LaSc$_2$Zn in P4/mmm was studied in GGA-PBEsol, where its electronic density of states near the Fermi level (within about 0.4 eV) equals 1.200 states/eV per atom.
Chevrel-type Mo$_6$CdS$_8$ was studied in HSE, where its electronic density of states near the Fermi level (within about 0.4 eV) equals 0.400 states/eV per atom.
Ga$_2$Ti$_2$O$_7$ (010) in P2$_1$/c (d$_{slab}$ = 4.9 Å) was studied in WC, where its ionization potential (IP) equals 6.83 eV.
Ir$_4$Ni (10$\bar{1}$1) in R$\bar{3}$m (d$_{slab}$ = 7.0 Å) was studied in GGA-PBEsol, where its vacuum work function equals 5.28 eV.
Within r²SCAN, a substitutional Cd impurity at the Zn site in Mg$_5$Zn in Pmmm (1-in-12 replacement) is found to have a substitution energy of 0.03 eV.
Within r²SCAN+D3(BJ)-ATM, ordered Rb$_{0.5}$K$_{0.5}$C (010) in Pnma (d$_{slab}$ = 8.6 Å) is found to have an ionization potential (IP) of 3.74 eV.
Bi substituting for Ge (next to 4 Si) in SiGe in P-4m2 (1 in 32) was studied in r²SCAN, where its unit-cell edge length a equals 3.943 Å, its c equals 11.11 Å, its average bond length at the dopant site (4 nearest neighbors) equals 2.647 Å and its change in average atomic volume equals 1.075 %.
KNa2YBr3Cl3 in P1 was studied in GGA-PBEsol (remark: doubtful), where its conduction-band effective mass equals 3.74 m_0.
Within SCAN+rVV10, Pt$_3$Cu$_4$ (100) in C2/m (d$_{slab}$ = 10.4 Å) is found to have an electronic density of states near the Fermi level (within about 0.2 eV) of 0.609 states/eV per atom.
Hf$_4$ZrRh in P4/mmm was studied in GGA-PBEsol, where its compression modulus equals 126 GPa.
Within HSEsol+SOC, AgBi$_2$S$_3$F (010) in P2$_1$/m (d$_{slab}$ = 9.8 Å) is found to have an ionization potential (IP) of 5.48 eV.
The (101) surface of Sr8Ag in I4/mmm (8.4 Å film) was studied in r²SCAN+rVV10+SOC (remark: doubtful), where its electronic density of states near the Fermi level (within about 0.2 eV) equals 1.133 states/eV per atom.
Within sX-LDA, SrLaAuSTe2 in Cmcm is found to have a calculated largest eigenvalue gap in the neighborhood of the Fermi level of 1.121 eV and a calculated electronic gap between occupied and empty levels of 1.121 eV.
CaLa$_2$Zn in P4mm was studied in r²SCAN, where its electronic density of states near the Fermi level (within about 0.2 eV) equals 1.159 states/eV per atom and its avg. Fermi velocity v$_F$ equals 2.889 10⁵ m/s.
Within GGA-PBEsol, a substitutional Sb impurity at the Ge site in Rb$_2$CdGe in Cmcm (1-in-8 replacement) (remark: doubtful) is found to have a substitution energy of -0.85 eV.
A substitutional Fe impurity at the Ag site in Ag$_2$HgSnSe$_4$ in Pmn2$_1$ (1-in-8 replacement) was studied in r²SCAN, where its unit-cell edge length a equals 8.503 Å, its b lattice parameter equals 7.446 Å, its c equals 7.068 Å, its average bond length at the dopant site (4 nearest neighbors) equals 2.456 Å and its change in average atomic volume equals -0.826 %.
Within PBEsol+D3(BJ), a Rb-on-Ba substitution in MgBaB2O5 in C2 (1 out of 6) is found to have a total magnetic moment per cell of 0.993 μ_B and a largest local magnetic moment (spin contribution) of 0.086 μ_B.
Within MACE-MPA-0 (machine-learned potential), the (001) surface of CoAsTe in P213 (5.9 Å film) is found to have a surface energy γ of 0.60 J m⁻².
A substitutional Re impurity at the Cu site in L12 PtCu$_3$ (1-in-24 replacement) was studied in GGA-PBEsol, where its electronic density of states near the Fermi level (within about 0.4 eV) equals 0.436 states/eV per atom.
The (11-20) surface of MgCu2Se2 in R-3m (7.8 Å film) was studied in r²SCAN, where its ionization potential (IP) equals 5.05 eV.
Within r²SCAN, TiPd$_3$ in I4/mmm is found to have a unit-cell edge length a of 3.902 Å and a c of 7.797 Å.
AuCu (110) in Pm$\bar{3}$m (d$_{slab}$ = 10.8 Å) was studied in OFR2 (remark: doubtful: it includes the strain energy of another functional's geometry), where its surface energy γ equals 1.20 J m⁻².
The (100) facet of sodium nickel oxide (NaNiO$_2$) in Pmmn (d$_{slab}$ = 7.0 Å) was studied in r²SCAN+rVV10, where its electronic density of states near the Fermi level (within about 0.2 eV) equals 0.302 states/eV per atom, its degree of spin polarisation around E$_F$ equals -62.26 % and its largest local magnetic moment (spin contribution) equals 1.516 μ_B.
Within r²SCAN+SOC, La$_2$PdCu$_3$Al$_4$ in P$\bar{4}$m2 is found to have an electronic density of states near the Fermi level (within about 0.4 eV) of 0.615 states/eV per atom.